## MoH2Cp2 adsorbed on Mo(110) precovered with 10.3 CO per nm², periodic surface cell of 1.75 square nanometres
RPBE//rev-vdW-DF2 results
remark: the same calculation in rev-vdW-DF2 missed its lab check on clean surfaces; an adsorbate's ring lies on the surface, and has nearly left its metal; an adsorbed state may be short-lived
energy of adsorption (negative = exothermic): 2.36 eV

## EtOH adsorbed on hydroxylated α-Al2O3(0001), with 5.1 terminal OH and 5.1 bridging OH per nm², coverage 0.73 per nm², intact
HSE06-D3//r2SCAN+rVV10 results
remark: not checked against measurements; a bond of the surface opens
adsorption energy, defined as E(adsorbate/surface) − E(surface) − E(free adsorbate): -1.12 eV

## Zr(NEtMe)4 adsorbed on bare TiN(111), ending in Ti, coverage 0.68 per nm², intact
vdW-DF2 results
remark: the same calculation in r2SCAN+rVV10 missed its lab check; at best metastable, as a reacted form is lower in r2SCAN+rVV10
adsorption energy, defined as E(adsorbate/surface) − E(surface) − E(free adsorbate): -2.08 eV

## CH4 adsorbed on fluorinated hexagonal La2O3(0001), with 15.0 F per nm², coverage 0.83 per nm², intact
RPBE-D3//r2SCAN+rVV10 results
remark: not checked against measurements; one of several forms of this termination; the surface is metastable, as it has a lower form
adsorption energy, defined as E(adsorbate/surface) − E(surface) − E(free adsorbate): -0.16 eV

## EtSH adsorbed on β-Si3N4(0001) with 6.0 Si-H and 6.0 NH per nm², adsorbed as the whole molecule, 0.67 per square nanometre
ωB97M-V//r2SCAN+rVV10 results
remark: not checked against measurements
adsorption energy, defined as E(adsorbate/surface) − E(surface) − E(free adsorbate): -0.49 eV

## CO2 on the Ge(100)-(2×1):H surface, one H on every dimer atom, adsorbed as the whole molecule, 0.78 per square nanometre
RPBE-D3//r2SCAN+rVV10 results
remark: not checked against measurements
adsorption energy, defined as E(adsorbate/surface) − E(surface) − E(free adsorbate): -0.16 eV

## HfF3/HfSi(210) (Si termination, lattice parameters b < c < a)
rev-vdW-DF2 results
remark: this method missed its lab check
energy of adsorption (negative = exothermic): -3.25 eV
reaction energy of formation from solid hafnium, gaseous HF and gaseous H2: -6.47 eV

## CH3(ad) on a Rh(211) slab preloaded with 1.7 C5H4Et groups per nm², periodic surface cell of 1.78 square nanometres
optB88-vdW//rev-vdW-DF2 results
remark: the same calculation in rev-vdW-DF2 missed its lab check on clean surfaces
energy of adsorption (negative = exothermic): -2.32 eV

## acetylacetone (enol) adsorbed on AlN(0001), with three F for every four top Al atoms, adsorbed as the whole molecule, 1.00 per square nanometre
HSE06-D3//r2SCAN+rVV10 results
remark: not checked against measurements; the slab has an unscreened polarization field; a bond of the surface opens
adsorption energy, defined as E(adsorbate/surface) − E(surface) − E(free adsorbate): -4.04 eV

## CoCp(CO)2 adsorbed on bare GaN(10-10), adsorbed as the whole molecule, 1.01 per square nanometre
rev-vdW-DF2//r2SCAN+rVV10 results
remark: not checked against measurements
adsorption energy, defined as E(adsorbate/surface) − E(surface) − E(free adsorbate): -2.50 eV

## (benzene)(1,3-cyclohexadiene)ruthenium adsorbed on bare Ru(0001), adsorbed as the whole molecule, 0.99 per square nanometre
r2SCAN+rVV10 results
remark: this method missed its lab check; partly dissociated, with a bond stretched by over 18%
adsorption energy, defined as E(adsorbate/surface) − E(surface) − E(free adsorbate): -3.21 eV

## SiH2Cl2 adsorbed on Si-terminated tetragonal WSi2(112) precovered with 8.0 Cl per nm², 1.24 nm² cell
RPBE//rev-vdW-DF2 results
remark: the same calculation in rev-vdW-DF2 missed its lab check on clean surfaces; the surface itself rearranges; the layer rearranges into a lower form than its reference; the layer has a lower arrangement that the search missed; may include a further rebuilding of the surface
energy of adsorption (negative = exothermic): 0.22 eV
weakening of adsorption relative to the clean surface (positive if weaker): 0.04 eV

## AlH2(EtCp) adsorbed on Al/Ru-terminated RuAl(110)
optB88-vdW//rev-vdW-DF2 results
remark: the same calculation in rev-vdW-DF2 missed its lab check; an adsorbate's ring lies on the surface, and has nearly left its metal
energy of adsorption (negative = exothermic): -4.16 eV
reaction energy of formation from solid aluminum, gaseous CH4 and gaseous H2: 3.38 eV

## surface-bound H2O on aluminum-terminated NiAl(100)
rev-vdW-DF2 results
remark: this method missed its lab check
energy of adsorption (negative = exothermic): -0.87 eV

## Ir(C2H4)2(acetylacetonate) adsorbed on the Ir(111) surface pre-covered by 7.4 Si atoms per nm², 1.61 nm² cell, acac: acetylacetonate
rev-vdW-DF2 results
remark: this method missed its lab check on clean surfaces
energy of adsorption (negative = exothermic): -3.14 eV

## adsorbed N2 on rutile SnO2(110) after fluorination to 4.7 terminal plus 4.7 bridging F per nm², adsorbed as the whole molecule, 0.78 per square nanometre
RPBE-D3//r2SCAN+rVV10 results
remark: not checked against measurements; depends on the slab's thickness
adsorption energy, defined as E(adsorbate/surface) − E(surface) − E(free adsorbate): -0.12 eV

## atomic F adsorbed on Al-terminated Al3Ta(110) precovered with 2.9 I per nm², 1.4 nm² cell
RPBE//rev-vdW-DF2 results
remark: the same calculation in rev-vdW-DF2 missed its lab check on clean surfaces
energy of adsorption (negative = exothermic): -4.93 eV
weakening of adsorption relative to the clean surface (positive if weaker): 0.19 eV

## NF3 on the hydroxylated (001) facet of monoclinic-phase HfO2 bearing 7.6 bridging OH nm⁻², adsorbed as the whole molecule, 0.95 per square nanometre
rev-vdW-DF2//r2SCAN+rVV10 results
remark: not checked against measurements; at best metastable, as a reacted form is lower in r2SCAN+rVV10
adsorption energy, defined as E(adsorbate/surface) − E(surface) − E(free adsorbate): -0.23 eV

## MoI3* on Si-terminated Mo3Si(110) precovered with 17.7 Si*/nm², periodic surface cell of 1.35 square nanometres
RPBE//rev-vdW-DF2 results
remark: the same calculation in rev-vdW-DF2 missed its lab check on clean surfaces; the surface itself rearranges; the search may have missed a lower arrangement of the layer
energy of adsorption (negative = exothermic): -3.19 eV
weakening of adsorption relative to the clean surface (positive if weaker): 0.12 eV

## SiCl4 adsorbed on a Co/Si-terminated CoSi(100) slab already carrying 1.3 iPr-amd per nm², 1.56 nm² cell, iPr-amd: N,N'-diisopropylacetamidinate
r2SCAN+rVV10//rev-vdW-DF2 results
remark: the same calculation in rev-vdW-DF2 missed its lab check on clean surfaces; the slab's lower magnetic state isn't used
energy of adsorption (negative = exothermic): -0.59 eV

## Si3H8 adsorbed on the N(CH3)2-precovered, Si-terminated C54-TiSi2(111) surface (3.7 N(CH3)2/nm²), periodic surface cell of 1.36 square nanometres
r2SCAN+rVV10//rev-vdW-DF2 results
remark: the same calculation in rev-vdW-DF2 missed its lab check on clean surfaces; an adsorbed state may be short-lived; it may split as it lands
energy of adsorption (negative = exothermic): -0.41 eV

## adsorbed SiH2Cl2 on rutile GeO2(110) after fluorination to 5.6 terminal plus 5.6 bridging F per nm², adsorbed as the whole molecule, 0.93 per square nanometre
rev-vdW-DF2//r2SCAN+rVV10 results
remark: not checked against measurements; depends on the slab's thickness; at best metastable, as a reacted form is lower in r2SCAN+rVV10
adsorption energy, defined as E(adsorbate/surface) − E(surface) − E(free adsorbate): -0.31 eV

## Hf(NEtMe)4 adsorbed on Si(111), with one Cl on each top Si atom, coverage 0.65 per nm², intact
HSE06-D3//r2SCAN+rVV10 results
remark: not checked against measurements; the gap nearly closes, so it's sensitive to the cell and method
adsorption energy, defined as E(adsorbate/surface) − E(surface) − E(free adsorbate): -0.74 eV

## MoCl5* on β-Ga2O3(010) fluorinated with 2.9 on-top and 8.7 bridging F per nm², adsorbed as the whole molecule, 0.73 per square nanometre
RPBE-D3//r2SCAN+rVV10 results
remark: not checked against measurements; the surface is metastable, as it has a lower form; at best metastable, as a reacted form is lower in r2SCAN+rVV10
adsorption energy, defined as E(adsorbate/surface) − E(surface) − E(free adsorbate): -1.26 eV

## AlCl3 adsorbed on Al/Sc-terminated Al3Sc(111) precovered with 4.3 N(CH3)2 per nm², 1.16 nm² cell
r2SCAN+rVV10//rev-vdW-DF2 results
remark: the same calculation in rev-vdW-DF2 missed its lab check on clean surfaces; the layer rearranges into a higher form than its reference, and a lower one may exist
energy of adsorption (negative = exothermic): -1.41 eV

## H2 adsorbed on Si-terminated PtSi(011) (axes b < a < c) precovered with 12.7 Pt per nm², 1.58 nm² cell
optB88-vdW//rev-vdW-DF2 results
remark: the same calculation in rev-vdW-DF2 missed its lab check on clean surfaces; the surface itself rearranges; the layer rearranges into a lower form than its reference; it may split as it lands; the layer is metastable
energy of adsorption (negative = exothermic): -0.05 eV

## BF3 on chlorinated rutile TiO2(110) (2.6 terminal Cl and 2.6 bridging Cl per nm²), adsorbed as the whole molecule, 0.87 per square nanometre
ωB97M-V//r2SCAN+rVV10 results
remark: not checked against measurements; depends on the slab's thickness
adsorption energy, defined as E(adsorbate/surface) − E(surface) − E(free adsorbate): -0.86 eV

## H2 adsorbed on a free monolayer of WS2, coverage 0.72 per nm², intact
r2SCAN+rVV10 results
remark: not checked against measurements
adsorption energy, defined as E(adsorbate/surface) − E(surface) − E(free adsorbate): -0.03 eV

## Si2Cl6 adsorbed on Ni-terminated δ-Ni2Si(100) (axes b < a < c) precovered with 1.9 CH2CHCH2 per nm², 1.05 nm² cell
r2SCAN+rVV10//rev-vdW-DF2 results
remark: the same calculation in rev-vdW-DF2 missed its lab check on clean surfaces
energy of adsorption (negative = exothermic): -1.23 eV
weakening of adsorption relative to the clean surface (positive if weaker): 0.12 eV

## Ni(CO)4 adsorbed on the CH3-precovered (3.5 nm⁻²), Ni/Si-terminated NiSi(111) surface, periodic surface cell of 1.16 square nanometres
RPBE//rev-vdW-DF2 results
remark: the same calculation in rev-vdW-DF2 missed its lab check on clean surfaces
energy of adsorption (negative = exothermic): 0.24 eV

## SiH2I2 on Si-terminated NbSi2(10-12) with a preadsorbed CH3 density of 7.8 × 10¹⁴ cm⁻², periodic surface cell of 1.53 square nanometres
RPBE//rev-vdW-DF2 results
remark: the same calculation in rev-vdW-DF2 missed its lab check on clean surfaces; the surface itself rearranges; an adsorbed state may be short-lived; it may split as it lands; may include a further rebuilding of the surface
energy of adsorption (negative = exothermic): 0.19 eV

## EtOH adsorbed on GaAs(100)-(2×2), ending in As dimers with one H each, adsorbed as the whole molecule, 0.78 per square nanometre
rev-vdW-DF2//r2SCAN+rVV10 results
remark: not checked against measurements
adsorption energy, defined as E(adsorbate/surface) − E(surface) − E(free adsorbate): -0.40 eV